the CHCHCCHC + O → CCHCCHC + OH reaction with all species adsorbed on Rh(111) was studied in RPBE//rev-vdW-DF2 (remark: not checked against measurements), where its reaction energy (each species adsorbed separately) equals 0.64 eV. Within rev-vdW-DF2//r2SCAN+rVV10, the reaction SiMe3(NMe2) → SiMe3* + NMe2* (SiMe3(NMe2) = (dimethylamino)trimethylsilane) on bare Cu(100) (1.01 nm² cell) (remark: not checked against measurements) is found to have a reaction energy (from the separated reactants to the adsorbed products) of -0.34 eV. Within RPBE//rev-vdW-DF2, the elementary step SiBr2CH3* → SiBrCH3* + Br* on the Si-terminated (210) surface of HfSi (cell with b < c < a) (remark: not checked against measurements) is found to have a reaction energy (each species adsorbed separately) of -0.32 eV. the CH3N(CH)CH2CN(CH3)CH3 + O → CH3N(C)CH2CN(CH3)CH3 + OH reaction with all species adsorbed on Ni(111) was studied in rev-vdW-DF2 (remark: not checked against measurements), where its reaction energy (each species adsorbed separately) equals -0.28 eV.